RPBE gives an ordered alloy with C on 1 of 8 P sites in InP (F-43m) (neutral In8P7C cell of symmetry F-43m, in shear on (111) along [11-2], other stresses relaxed) (remark: not checked against measurements; earlier instabilities weren't tested) an ideal shear strength (first peak of the true stress) of 4.06 GPa, an engineering shear strain at the peak stress of 36.8 % and a change in the ideal shear strength from the pure host's of -7.9 %.

DFT (PBEsol) predicts that orthorhombic HfSi2 (hafnium disilicide) (No. 63) (C49 phase (c < a < b setting), (010)[001] shear, remaining stress components relaxed to zero) (remark: the same calculation in r2SCAN missed its lab check) has an ideal shear strength (first peak of the true stress) of 15.2 GPa.

optB88-vdW predicts that P (Cmce) (black-phosphorus-type structure, axes a < c < b, in shear on (010) along [101], other stresses relaxed) (remark: the same calculation in r2SCAN+rVV10 missed its lab check) has an ideal shear strength (first peak of the true stress) of 0.57 GPa.

r2SCAN meta-GGA gives cubic AlP (aluminum monophosphide) (No. 216) (under (111)[-1-12] shear, all other stress components relaxed) (remark: this method missed its lab check; in r2SCAN an instability sets in before the peak) an ideal shear strength (first peak of the true stress) of 15.5 GPa and a ratio of the ideal strength to the shear modulus of 0.370.

RPBE gives cubic Ag (metallic silver) (No. 225) (under (001)[110] shear, all other stress components relaxed) (remark: the same calculation in r2SCAN missed its lab check; in r2SCAN an instability sets in before the peak) an ideal shear strength (first peak of the true stress) of 3.76 GPa.

RPBE gives tetragonal SiO2 (silicon(IV) oxide) (No. 92) (α-cristobalite structure, shear system (010)[100], remaining stresses zero) (remark: the same calculation in r2SCAN missed its lab check; in r2SCAN an instability sets in before the peak; the crystal gives way abruptly) an ideal shear strength (first peak of the true stress) of 16.1 GPa.

r2SCAN meta-GGA gives cubic GaN (gallium mononitride) (No. 216) (under (111)[11-2] shear, all other stress components relaxed) (remark: this method missed its lab check; another distortion may set in much earlier) an ideal shear strength (first peak of the true stress) of 17.8 GPa and a ratio of the ideal strength to the shear modulus of 0.219.